DFT results

Crystal	Space group	System	Functional	Remark	Result	observed
ZrCuSiAs-type LaZnAsO	P4/nmm, No. 129	-	r2SCAN	no self-trapped carrier was found	hole self-trapping energy 0.00 eV	-
8H-SiC	P63mc	V on Si's site	the study of a defect in HSE06 (with r²SCAN's lattice and size correction)	-	defect's donor level by HSE06, below the conduction-band bottom 1.50 eV; defect's acceptor level by HSE06, above the valence-band top 2.05 eV; defect's deepest level by HSE06, from the nearer band edge 1.16 eV	-
WSi2O6	C2/c	-	r²SCAN+U	the magnetic order is undecided	largest atomic moment 0.91 μB; magnetisation 0.21 T; lead of parallel spins over the best other order 0.0 meV per magnetic atom	-
Co₂NiGe₂	Pmma, No. 51	(1 1 2) surface	r2SCAN	-	surface energy 1.88 J/m²	-
Cu16Mg8RhGe7Te32	I-42m	-	r²SCAN+rVV10	-	density 5.49 g/cm³; energy above competing phases 67 meV/atom; cohesive energy 3.34 eV/atom	-
Ba₂Mg₁₅Al₂	R3̄m, No. 166	-	r²SCAN+rVV10	-	density 2.40 g/cm³; energy above competing phases 24 meV/atom; cohesive energy 2.13 eV/atom; states at Fermi level 0.37 per eV per atom	-
GeSi₇	P4̄3m, No. 215	(1 0 0) surface, terminated at a different atomic plane	r²SCAN+rVV10	may be polar	surface energy 1.54 J/m²	-
BiCu₁₆Ga₁₅Te₁₆S₁₆	P1, No. 1	-	r²SCANh	-	volume 22.9 Å³ per atom	-
NiRh₃Zn₄	P4/mmm, No. 123	-	r2SCAN	-	theoretical band gap 0.00 eV	-
K₈Pb₃HgCl₁₆	C2/m, No. 12	-	r²SCAN+rVV10	-	volume 30.0 Å³ per atom	-
Sc₂₄Al₄₀O₉₅Te	P1, No. 1	-	r2SCAN	-	formation energy -3.42 eV per atom	-
Ta₂GaC MAX phase	P6₃/mmc, No. 194	-	r2SCAN	−1.65 eV on another face	adsorption energy of CO by r2SCAN -2.803 eV	-
Ba6ZrO8	Fm-3m	-	r²SCAN+rVV10	-	volume 20.6 Å³ per atom	-
LiAc2Ge3	Fmmm	-	r²SCAN+rVV10	-	density 7.53 g/cm³; energy above competing phases -7 meV/atom; cohesive energy 4.37 eV/atom; states at Fermi level 0.30 per eV per atom	-
ZnGaPS	R3m	-	HSE06+D3	-	density 4.13 g/cm³; energy above competing phases 250 meV/atom	-
MoAl₃	Immm, No. 71	(1 1 2) surface	r2SCAN	-	surface energy 1.18 J/m²	-
hexagonal InGaO3	P63/mmc	(10-10) surface	band alignment in G0W0 (on r²SCAN's bands)	-	ionisation energy by G0W0 7.83 eV; electron affinity by G0W0 4.14 eV; margin for making hydrogen at pH 7 by G0W0 -0.11 eV; margin for making oxygen at pH 7 by G0W0 2.58 eV; limiting margin for splitting neutral water by G0W0 at the most stable face -0.11 eV	-
LiMn₂I₆	C2/m, No. 12	-	r²SCAN+rVV10	-	net magnetic moment 1.00 μB per atom	-
Zr₃Si₂	P4/mbm, No. 127	(1 1 1) surface	r2SCAN	-	work function 4.05 eV	-
tephroite (Mn₂SiO₄)	-	-	r²SCAN+U+rVV10	-	density 4.16 g/cm³; energy above competing phases -26 meV/atom	density 4.1545 g/cm³ (tephroite (olivine type), 298 K, X-ray density, X-ray diffraction)
β-Li₂BeSiO₄	-	neutral vacant O site (Va_O)	r2SCAN	-	change of the net moment by a vacancy 0.00 μB	-
Cs₂KZrOF₅	I4mm, No. 107	-	DD-r²SCANH with spin-orbit coupling	-	excess of the least direct gap over the band gap by DD-r2SCANH 0.00 eV	-
Ga₄V₂O₉	P3̄c1, No. 165	(0001) surface	r²SCAN+U	with the H2O split	adsorption energy of H2O on a metal or metalloid ion -1.46 eV; adsorption energy of H2O on a metal or metalloid ion less that of NH3 -0.01 eV	-
PrCoAl₄	Pmma, No. 51	-	r2SCAN	-	bulk modulus 95 GPa	-